Q: What does r2SCAN give for a Ge dangling bond bonded to two Si atoms and one Ge atom near the interface between SiO2 and fully relaxed Si0.5Ge0.5(001) (0.5 Å into the Si0.5Ge0.5 from interface 2, total charge +1, reaction: Ge-H + H in a bond of the channel → bare Ge + H2) (remark: one path at one site in one model; the same calculation in HSE06 missed its lab check)?
A: The E_saddle w.r.t. isolated dangling bond (q = 0) + H2(g) + hole at the Si0.5Ge0.5 VB edge is 1.24 eV and the final-state energy relative to the isolated neutral dangling bond, gas-phase H2 and a hole at the Si0.5Ge0.5 VBM is 0.67 eV.